Computed values

TaP2 [C2/m]
functional: PET-OMAD-S (machine-learned potential)
bulk elastic modulus: 161 GPa

half-Heusler NiSbSc, -1.2% uniaxial deformation along [001]
functional: PBEsol
ρ: 6.853 g/cm³
average nearest-neighbour interatomic distance: 2.608 Å
smallest first-neighbour distance of antimony: 2.608 Å
distance from Sb to its farthest first-shell neighbor: 2.608 Å
mean ε_trans: 0.278 %